Computed values

At the r²SCAN level, AgCo<sub>3</sub>CrS<sub>5</sub> (silver cobalt chromium sulfide) (space group R3m) shows a max. atomic moment of 2.75 μB, a magnetic polarization J of 0.00 T and an energy of the lowest non-ferromagnetic order relative to the ferromagnetic state of -119 meV per magnetic atom.
According to r²SCAN, Nb2W2Fe3 (space group P6/mmm) has a max. atomic moment of 2.34 μB, a magnetic polarization J of 0.00 T, a modulus of the electron spin polarization P(E<sub>F</sub>) of 0.0 % and an energy of the lowest non-ferromagnetic order relative to the ferromagnetic state of -25 meV per magnetic atom.